| formula | space group | theory | remark | result |
|---|---|---|---|---|
| In(001)/single-layer Bi2Te3 junction | - | r²SCAN+rVV10 with HSE06 band edges | this method failed a lab check: a barrier's change between two contacts, against spectra | hole barrier 1.43 eV |
| tetragonal Co6AlGe (113) | P4/mmm, no. 123 | r²SCAN | - | surface energy 2.16 J/m2 |
| cubic ordered Ge0.125Si0.875 | P-43m, no. 215 | HSE | - | calculated least direct gap 0.96 eV; calculated band gap with spin-orbit coupling 0.93 eV |
| SnNb2O6(100) [C2/c]/Ca2SiO4(010) [Pnma] interface | - | r²SCAN+rVV10 | - | work of separation 1.21 J/m²; shortest distance across 2.06 Å; interface dipole 1.35 eV |